Calculated properties

- antiparallel heterobilayer of PtSe₂ on HfSe₂ undergoing interlayer sliding from AbC AcB to AbC BaC, sites labeled bottom to top, uppercase for anions and lowercase for cations, strained to the same lattice parameter: LDA (remark: not checked against measurements; the LDA lacks long-range dispersion) interlayer binding energy (in AbC AcB stacking) 13.75 meV/Å²